First-principles data

Compound & Space group & Case & Functional & Remark & Result & measured \\
\hline
cesium auride & #194 & - & r2SCAN+rVV10 & - & volumetric mass density 7.07 g/cc; energy relative to competing phases 6 meV per atom; energy of cohesion 2.61 eV atom⁻¹; N(E$_F$) 0.31 per eV per atom & CsAu (CsCl type, Pm-3m): density = 7.065 g/cm³ \\
HfTiN$_2$ (hafnium titanium nitride) & #194 & (10$\bar{1}$2) surface & DFT (r2SCAN) & - & surface energy σ 1.94 J/m^2 & - \\
AcPtPb intermetallic & #187 & - & r2SCAN+rVV10 & - & net magnetization 0.00 μB/atom & - \\
Tl$_2$CuMgScTe$_4$ & #160 & - & DFT (r2SCAN) & - & volumetric mass density 6.26 g/cc; energy relative to competing phases 34 meV per atom; energy of cohesion 3.30 eV atom⁻¹ & - \\
GeNb$_2$O$_6$ & #9 & - & r2SCANh & without LO-TO splitting & highest Γ-point phonon frequency 930 cm-1 & - \\
Ba$_9$Bi$_4$C$_6$H$_6$Te$_4$I$_5$F$_{17}$ & #143 & - & r2SCAN with spin-orbit coupling & - & relative weight of the Rashba component in the r2SCAN conduction-band-edge spin texture 100 %; fraction of the CBM spin texture along a single axis (r2SCAN) 50 %; overall uniaxial spin fraction at the conduction band minimum in r²SCAN 50 %; valence-band-edge valley splitting calculated with r²SCAN 0.000 meV & - \\
Mg$_2$Hf$_6$CN$_7$ & #225 & - & DFT (r2SCAN) & - & theoretical E$_{gap}$ 0.00 eV & - \\
Hf$_7$C$_5$Cl$_4$ & #156 & - & DFT (r2SCAN) & - & E$_{form}$ -1.43 eV atom⁻¹ & - \\
Ga3AlP4 & I-42m & - & hybrid DFT (HSE06) & - & cell volume per atom 20.4 A^3/atom & - \\
andalusite (Al$_2$SiO$_5$) & - & (110) surface & DFT (r2SCAN) & - & ionization potential 7.75 eV & - \\
Ir$_3$Ge$_2$Te(011) & #62 & - & r2SCAN+rVV10 & - & workfunction 4.69 eV & - \\
WMoTc2 & Fm-3m & (111) surface & DFT (r2SCAN) & - & surface energy σ 3.02 J/m^2 & - \\
K$_4$GeTe$_4$ & #218 & - & r2SCAN+rVV10 & - & theoretical E$_{gap}$ 1.91 eV & - \\
MnPd$_4$ intermetallic & #87 & - & DFT (r2SCAN) & - & E$_p$,mid/E$_p$,max of the three principal plasma energies 1; solar absorptivity of a planar surface 34 %; daylight transmittance at a film thickness of 10 nm 20 %; plasmonic figure of merit −ε′/ε″ at 633 nm 0.40; reflectance at 633 nm 65 %; reflectance difference between polarizations at 633 nm 2 points & - \\
ditantalum boride & #87 & - & DFT (r2SCAN) & - & net magnetization 0.00 μB/atom & - \\
Ca$_2$(O$_2$)F$_2$(11$\bar{1}$) & #12 & - & r2SCAN+rVV10 & - & surface energy σ 0.67 J/m^2 & - \\
CaPb4Se5 & I4/m & temperature: 300 & Boltzmann equation in r2SCAN+rVV10 & - & average lattice thermal conductivity at room temperature from the Boltzmann transport equation with r2SCAN 1.49 W/mK; lattice thermal conductivity along the least conductive direction at room temperature (BTE, r2SCAN) 1.44 W/mK; κ$_L$ anisotropy (max/min) at room temperature from the r²SCAN phonon BTE 1.11; r2SCAN BTE mode-averaged phonon linewidth normalized by frequency at room temperature 6.02 %; fractional contribution of intermode tunnelling to κ$_{ph}$ at room temperature from the phonon Boltzmann equation in r2SCAN 16.58 % & - \\
HfTaN$_2$ (hafnium tantalum nitride) & #166 & - & DFT (r2SCAN) & - & cell volume per atom 11.1 A^3/atom & - \\
BaCaLa$_2$O$_2$F$_6$ & #160 & - & hybrid DFT (HSE06) & - & theoretical minimum direct band gap 5.87 eV & - \\
Cu3VTeS3 & R3m & - & hybrid DFT (HSE06) & - & theoretical minimum direct band gap 2.01 eV; theoretical band gap in the presence of spin-orbit coupling 1.54 eV & - \\
Rb$_2$SnCl$_2$F$_2$(010) & #62 & - & r2SCAN+rVV10 & - & surface energy σ 0.16 J/m^2 & - \\
Li2UP2 & P-3m1 & - & r2SCAN+rVV10 & the magnetic order is undecided & largest site-resolved magnetic moment 1.91 μB; magnetic polarization J 0.25 T; energy of the lowest non-ferromagnetic order relative to the ferromagnetic state 0.0 meV per magnetic atom & - \\
Zr$_6$TaN$_8$ (zirconium tantalum nitride) & #225 & - & DFT (r2SCAN) & - & cell volume per atom 12.5 A^3/atom & - \\
TiRh$_2$Pt$_5$BeSi(105) & #107 & - & DFT (r2SCAN) & - & surface energy σ 2.35 J/m^2 & - \\